DFT results

monoclinic Rb6BrF5 (#12) was studied in r2SCAN+rVV10, where its conduction-band effective mass equals 0.46 m0.
rhombohedral SiP2S6 (#146) was studied in r2SCAN+rVV10, where its conduction-band effective mass equals 0.50 m0.
monoclinic BaPb5S6 (#12) was studied in r2SCAN+rVV10, where its conduction-band effective mass equals 0.25 m0.
Within r2SCAN, monoclinic Na2AcAlH8 (#10) is found to have a conduction-band effective mass of 0.54 m0.